Computed values

compound	space group	method	result
ScPdIn2	Cmcm	DFT-r2SCAN	enthalpy of formation -0.64 eV atom⁻¹
La4PtAg2In	R-3m	DFT-r2SCAN	imaginary dielectric function ε2 (interband only) at 3 eV 9.3; imaginary dielectric function ε2 (interband only) at 5 eV 7.3
Fe2NbAl	P4/mmm	DFT-r2SCAN	mean Fe Bader volume 15.5 Å3; mean Nb Bader volume 14.2 Å3; mean Al Bader volume 9.2 Å3
La2RhGe6	P-3m1	DFT-r2SCAN	mean La Bader volume 21.2 Å3; mean Rh Bader volume 19.1 Å3; mean Ge Bader volume 19.9 Å3